First-principles data

compound; system; method; remark; initial-state part of the N 1s shift (relative to N bonded to H and 2 C in gaseous HNEtMe, after adding the adsorbate-free surface's work function) [eV]
bare TiN(100); N atom (bonded to H and 2 C, and to Ti of the surface) of intact adsorbed HNEtMe, coverage 0.86 per nm²; r2SCAN ΔSCF on r2SCAN+rVV10 geometries; not checked against measurements; 1.52